First-principles data

Formula; Symmetry; System; Functional; Remark; Result
(0001)-oriented β-Si3N4 with surface concentrations of 6.0 × 10¹⁴ NH2/cm² and 6.0 × 10¹⁴ NH/cm²; -; "C atom (in C7H9Ru; bonded to 3 H and C) of the adsorbed product of the step N-H* + Ru(EtCp)2 → N-Ru(EtCp)* + EtCpH, surface coverage 0.67 nm⁻²"; PBEsol ΔSCF on r²SCAN+rVV10 geometries; "not checked against measurements; the product may have lower forms"; core-level C 1s binding-energy shift (relative to C bonded to 3 H and C in gaseous Ru(EtCp)2) -1.30 eV
α-cristobalite SiO2(101) with 2.4 OSiMe3 and 2.4 OH per nm²; -; "C atom (in C7H6O; bonded to 3 C) of reacted benzaldehyde (turned into C8H9O (with CH3 from the slab, on Si)), coverage 0.61 per nm²"; r²SCAN ΔSCF on r²SCAN+rVV10 geometries; "not checked against measurements; one of several forms of this termination; other products may be lower"; "core-level C 1s binding-energy shift (relative to C bonded to 3 C in gaseous benzaldehyde) -1.53 eV; initial-state part of the C 1s shift (relative to C bonded to 3 C in gaseous benzaldehyde) -0.57 eV; final-state (screening) part of the C 1s shift (relative to C bonded to 3 C in gaseous benzaldehyde) -0.96 eV"
Ru(0001) with a quarter monolayer of atomic oxygen adsorbed at hcp hollows in a (2×2) arrangement; -; C atom (bonded to O and Ru of the surface) of reacted CF (split into CO (with O from the slab, on Ru) and F (on Ru)), surface coverage 0.99 nm⁻²; PBEsol ΔSCF on r²SCAN+rVV10 geometries; "not checked against measurements; other products may be lower"; C 1s chemical shift from carbon bonded to 4 H in the free CH4 molecule, vacuum-referenced by adding the adsorbate-free surface's work function 0.11 eV
4H-SiC; P63mc; interstitial Si, 4H polytype, charge -2, on the Si site with 4 C at 1.88 to 1.89 Å, atom: C with 4 Si at 1.78 to 1.92 Å, 1.9 Å from the defect; PBEsol ΔSCF on r²SCAN geometries; such values missed their lab check; "C 1s BE shift referenced to the same crystallographic site in the pristine host -1.38 eV; C 1s core-level shift with respect to the site-averaged pristine bulk value -1.35 eV"
clean Cu(111); -; "C atom (bonded to H, 2 C and Hf; one of 5 alike) of intact adsorbed HfCp(NMe2)3, surface coverage 0.67 nm⁻²"; r²SCAN ΔSCF on r²SCAN+rVV10 geometries; "not checked against measurements; a charge-transfer final state, so the main line may lie higher"; "core-level C 1s binding-energy shift (relative to C bonded to H, 2 C and Hf in gaseous HfCp(NMe2)3, after adding the adsorbate-free surface's work function) 0.28 eV; final-state (screening) part of the C 1s shift (relative to C bonded to H, 2 C and Hf in gaseous HfCp(NMe2)3, after adding the adsorbate-free surface's work function) -1.52 eV"
bare RuAl(110); -; C atom (bonded to 3 H and Pt, and to 2 Ru of the surface) of intact adsorbed Pt(MeCp)Me3, coverage 1.00 per nm²; RPBE ΔSCF on r²SCAN+rVV10 geometries; "not checked against measurements; partly dissociated, with a bond stretched by over 18%; at best metastable, as a reacted form is lower"; C 1s photoemission binding-energy shift ΔEb from the C site bonded to 3 H and Pt in the gas-phase MeCpPtMe3 precursor, corrected by adding the surface's pre-adsorption work function -0.40 eV
clean Rh(111); -; C atom (bonded to 3 H and O) of intact adsorbed MeOH, surface coverage 1.01 nm⁻²; PBEsol ΔSCF on r²SCAN+rVV10 geometries; not checked against measurements; core-level C 1s binding-energy shift (relative to C bonded to 3 H and O in gaseous MeOH, after adding the adsorbate-free surface's work function) -1.26 eV
c-BN; -; nearest-neighbor O_N–C_B pair, charge 0, atom: C with 3 N at 1.46 to 1.47 Å, part of the defect; PBEsol ΔSCF on r²SCAN geometries; such values missed their lab check; ΔEB(C 1s) relative to C_N (q = -1) 3.81 eV
clean W(110); -; "C atom (in C5H15N2Si; bonded to 3 H and Si, and to W of the surface) of reacted SiMe2(NMe2)2 (split into C5H15N2Si (on W) and CH3 (on W)), surface coverage 0.88 nm⁻²"; RPBE ΔSCF on r²SCAN+rVV10 geometries; "not checked against measurements; other products may be lower"; binding-energy shift ΔEB of the C 1s level from that of C bound to 3 H and Si in gaseous (CH3)2Si[N(CH3)2]2 after addition of the adsorbate-free surface's work function φ -0.86 eV
O(2×1)/Mo(110) with threefold-hollow adsorption at θ_O = 0.5; -; "C atom (bonded to H, 2 C and Hf; one of 5 alike) of intact adsorbed HfCp(NMe2)3, surface coverage 0.89 nm⁻²"; r²SCAN ΔSCF on r²SCAN+rVV10 geometries; "not checked against measurements; at best metastable, as a reacted form is lower; the hole is probably overscreened in this small cell; a charge-transfer final state, so the main line may lie higher"; "core-level C 1s binding-energy shift (relative to C bonded to H, 2 C and Hf in gaseous HfCp(NMe2)3, after adding the adsorbate-free surface's work function) 0.18 eV; final-state (screening) part of the C 1s shift (relative to C bonded to H, 2 C and Hf in gaseous HfCp(NMe2)3, after adding the adsorbate-free surface's work function) -1.29 eV"
0.25 ML O(fcc)/Ir(111)-(2×2); -; C atom (bonded to 2 H, C and S) of intact adsorbed EtSH, surface coverage 0.98 nm⁻²; PBEsol ΔSCF on r²SCAN+rVV10 geometries; not checked against measurements; core-level C 1s binding-energy shift (relative to C bonded to 2 H, C and S in gaseous EtSH, after adding the adsorbate-free surface's work function) -1.04 eV
sinoite (Si2N2O); -; nearest-neighbor V_O–C_N pair, charge +1, atom: C with 3 Si at 1.67 to 1.77 Å, part of the defect; PBEsol ΔSCF on r²SCAN geometries; such values missed their lab check; ΔEB(C 1s) relative to C_N (q = -1) 2.01 eV
amorphous HfO2 with 6.7 OH per nm²; -; C atom (bonded to O and 2 C) of intact adsorbed hexafluoroacetylacetone (enol), coverage 0.84 per nm²; HSE06 ΔSCF on r²SCAN+rVV10 geometries; "not checked against measurements; one small patch, and a learned potential made the glass; at best metastable, as a reacted form is lower; a bond of the surface opens"; C 1s core-level shift (CLS) with respect to the C atom of the free Hhfac molecule that is bonded to O and 2 C and lies 1.23, 1.43 and 1.54 Å from its heavy neighbours -2.68 eV
hydroxylated (0001) slab of wurtzite ZnO (bridging OH: 5.6 nm⁻²); -; "C atom (in C5H7O2; bonded to H and 2 C) of reacted acetylacetone (enol) (split into C5H7O2 (on Zn) and H (on O)), surface coverage 0.92 nm⁻²"; r²SCAN ΔSCF on r²SCAN+rVV10 geometries; "not checked against measurements; the slab has an unscreened polarization field; other products may be lower"; "ΔEB(C 1s) relative to gas-phase acacH (C bonded to H and 2 C) -2.27 eV; initial-state part of the C 1s shift (relative to C bonded to H and 2 C in gaseous Hacac) -0.90 eV; final-state (screening) part of the C 1s shift (relative to C bonded to H and 2 C in gaseous Hacac) -1.37 eV"
bare Ge(100) in the p(2×2) buckled-dimer reconstruction; -; "C atom (in C2H5Zn; bonded to 3 H and C) of reacted ZnEt2 (split into C2H5Zn (on Ge) and C2H5 (on Ge)), surface coverage 0.78 nm⁻²"; HSE06 ΔSCF on r²SCAN+rVV10 geometries; "not checked against measurements; other products may be lower"; core-level C 1s binding-energy shift (relative to C bonded to 3 H and C in gaseous ZnEt2) -1.30 eV
hydroxylated MgO(111), with 13.1 bridging OH per nm²; -; "C atom (in C2H5S, which has no bond to the surface; bonded to 2 H, C and S) of the adsorbed product of the step OH* + EtSH → SEt* + H2O, coverage 1.09 per nm²"; PBEsol ΔSCF on r²SCAN+rVV10 geometries; "not checked against measurements; the product may have lower forms"; core-level C 1s binding-energy shift (relative to C bonded to 2 H, C and S in gaseous EtSH) -3.31 eV
clean C54-TiSi2(001); -; "C atom (in C4H10N; bonded to 2 H, N and C; one of 2 alike) of reacted Ta(NtBu)(NEt2)3 (split into C12H29N3Ta (on Si and Ti) and C4H10N (on Si and Ti)), surface coverage 0.64 nm⁻²"; r²SCAN ΔSCF on r²SCAN+rVV10 geometries; "not checked against measurements; the thin slab distorts; the surface is metastable, as it has a lower form; other products may be lower"; "core-level C 1s binding-energy shift (relative to C bonded to 2 H, N and C in gaseous Ta(NtBu)(NEt2)3, after adding the adsorbate-free surface's work function) -1.19 eV; initial-state part of the C 1s shift (relative to C bonded to 2 H, N and C in gaseous Ta(NtBu)(NEt2)3, after adding the adsorbate-free surface's work function) 0.73 eV; final-state (screening) part of the C 1s shift (relative to C bonded to 2 H, N and C in gaseous Ta(NtBu)(NEt2)3, after adding the adsorbate-free surface's work function) -1.92 eV"
bare Si(100) in the p(2×2) buckled-dimer reconstruction; -; "C atom (bonded to H, N and 2 C; one of 2 alike) of intact adsorbed SiH3(NiPr2), surface coverage 0.85 nm⁻²"; PBEsol ΔSCF on r²SCAN+rVV10 geometries; "not checked against measurements; at best metastable, as a reacted form is lower"; core-level C 1s binding-energy shift (relative to C bonded to H, N and 2 C in gaseous SiH3(NiPr2)) -0.32 eV
clean α-Al2O3(0001); -; "C atom (in C2H3O2; bonded to 3 H and C) of reacted acetic acid (split into C2H3O2 (on Al) and H (on O)), surface coverage 0.73 nm⁻²"; HSE06 ΔSCF on r²SCAN+rVV10 geometries; "not checked against measurements; other products may be lower"; C 1s core-level shift with respect to C bound to 3 H and another C in gaseous AcOH -0.91 eV
a-InGaZnO4 with OH coverage of 6.9 nm⁻²; -; "C atom (bonded to 3 H and C; one of 3 alike) of intact adsorbed GaEt3, surface coverage 0.86 nm⁻²"; HSE06 ΔSCF on r²SCAN+rVV10 geometries; "not checked against measurements; one small patch, and a learned potential made the glass; the surface is metastable, as it has a lower form"; BE(C 1s) − BE(C 1s of C bonded to 3 H and C in gaseous GaEt3) -1.06 eV
bare, unpassivated (100) TiN; -; C atom (bonded to 3 H and S) of intact adsorbed MeSO3H, surface coverage 0.86 nm⁻²; PBEsol ΔSCF on r²SCAN+rVV10 geometries; "not checked against measurements; at best metastable, as a reacted form is lower"; core-level C 1s binding-energy shift (relative to C bonded to 3 H and S in gaseous MeSO3H, after adding the adsorbate-free surface's work function) -1.93 eV
bare Pnma-NiSi(010) (shortest cell edge along b); -; "C atom (in C2H5S; bonded to 3 H and C) of reacted EtSH (split into C2H5S (on Si) and H (on Si)), surface coverage 0.89 nm⁻²"; r²SCAN ΔSCF on r²SCAN+rVV10 geometries; "not checked against measurements; the thin slab distorts; the surface is metastable, as it has a lower form; other products may be lower"; "core-level C 1s binding-energy shift (relative to C bonded to 3 H and C in gaseous EtSH, after adding the adsorbate-free surface's work function) -1.01 eV; initial-state part of the C 1s shift (relative to C bonded to 3 H and C in gaseous EtSH, after adding the adsorbate-free surface's work function) 0.88 eV; final-state (screening) part of the C 1s shift (relative to C bonded to 3 H and C in gaseous EtSH, after adding the adsorbate-free surface's work function) -1.89 eV"
bare, unpassivated (10-10) AlN; -; C atom (bonded to 3 H and Ga, and to Al of the surface) of intact adsorbed GaMe3, surface coverage 1.08 nm⁻²; HSE06 ΔSCF on r²SCAN+rVV10 geometries; "not checked against measurements; partly dissociated, with a bond stretched by over 18%; at best metastable, as a reacted form is lower"; C 1s XPS chemical shift vs. gas-phase Ga(CH3)3 (C bonded to 3 H and Ga) -0.97 eV
CoSi2(111) without adsorbates, its outer trilayer consisting of one Co plane between two Si planes; -; "C atom (bonded to 3 H and N; one of 2 alike) of intact adsorbed HNMe2, surface coverage 0.91 nm⁻²"; PBEsol ΔSCF on r²SCAN+rVV10 geometries; not checked against measurements; core-level C 1s binding-energy shift (relative to C bonded to 3 H and N in gaseous HNMe2, after adding the adsorbate-free surface's work function) -0.25 eV